DFT results

1. atomic H on CN-precovered Ir(111) (6.8 CN/nm²), 1.03 nm² cell: rev-vdW-DF2 (remark: the layer rearranges into a higher form than its reference, and a lower one may exist; the search may have missed a lower arrangement of the layer) closest H(ads)–Ir(surf) contact 1.60 Å